K2TaNbO6 (Imm2) by r²SCAN => mixing energy relative to KNbO3 and KTaO3 in the Amm2 structure 3.127 meV/atom